Task: estimate the LAK on r2SCAN geometries result for a Ga atom (bonded to 5 O; to 4 O without the defect; 2.98 Å from the defect) at interstitial H (charge -1; as a hydroxyl; nearest metals Ga at 2.4 Å, Ga at 2.4 Å, Ga at 2.6 Å, Ga at 2.9 Å and Ga at 3.0 Å) in amorphous gallium zinc oxide with an atomic Ga:Zn ratio of 2:1 (remark: such values missed their lab check; a learned potential made the glass; metals trap two of the electrons; includes a lasting rearrangement of the glass).
Answer: ⁷¹Ga quadrupole coupling C_Q (eQV_zz/h) -20.1 MHz

Task: estimate the r²SCAN result for a Ga atom (bonded to 4 O; 3.74 Å from the defect) at interstitial H (charge +1; as a hydroxyl; nearest metals Ga at 2.4 Å, Ga at 2.5 Å, Ga at 2.9 Å, Ga at 3.1 Å and Zn at 3.3 Å) in amorphous gallium zinc oxide with an atomic Ga:Zn ratio of 5:1 (remark: such values missed their lab check; a learned potential made the glass; the sign means little, as η is near 1).
Answer: ⁷¹Ga quadrupole coupling C_Q (eQV_zz/h) -7.6 MHz and asymmetry ηQ of the quadrupole coupling tensor 0.90

Task: estimate the LAK on r2SCAN geometries result for a Ga atom (bonded to 4 O; 3.19 Å from the defect) at an O vacancy (charge +2; the missing O was bonded to 4 Ga; nearest metals Ga at 2.1 Å, Ga at 2.3 Å, Ga at 2.4 Å, Ga at 2.7 Å and Ga at 3.1 Å) in amorphous indium gallium oxide with an atomic In:Ga ratio of 1:5 (remark: such values missed their lab check; a learned potential made the glass; includes a lasting rearrangement of the glass; the sign means little, as η is near 1).
Answer: ⁷¹Ga quadrupole coupling C_Q (eQV_zz/h) 20.4 MHz